Calculated properties

Task: estimate the WC result for FePdCo<sub>2</sub> in I4/mmm, tetragonal.
Answer: net moment 1.6 μB per atom

Q: What does PET-OMat-S (machine-learned potential) give for InGaNSb in R3m, rhombohedral?
A: The elastic constant C44 is 20.04 GPa.